Calculated properties

compound	system	method	remark	infrared intensity per cell for polarization perpendicular to the surface [km/mol]
α-cristobalite SiO<sub>2</sub>(101) surface with 4.9 single silanol groups per nm²	band of the umbrella of CH3 bonded to Si (3 modes per cell) at the reacting site before the step O-SiMe3* + BCl3 → O-BCl2* + SiMe3Cl (earlier: SiMe3(NMe2) binds at O-H and loses NMe2 as HNMe2), cell area 1.6 nm²	GGA-PBEsol	not checked against measurements	21